Computed values

TiGe2O6 (C2), -1% biaxial strain in the (010) plane by rigid-ion Morse (force field) => average volume per atom 17.2 A^3/atom
AlTlMg2Cl8 (Cmmm) by GGA-PBEsol => average volume per atom 25.8 A^3/atom
Sn2In3Pd3 (R3m) by GGA-PBE => average volume per atom 22.5 A^3/atom
NiAl7 (I4/mmm) by GGA-PBEsol => average volume per atom 15.0 A^3/atom